Computed values

PBEsol+DMFT predicts that intermetallic MnPt₂Al(110) (P4/mmm) (4.0 Å film) (remark: not the ground state) has a long-time d-shell moment in the paramagnet (maximum over sites) of 4.099 μB and a maximum instantaneous local moment of a d shell of 4.173 μB.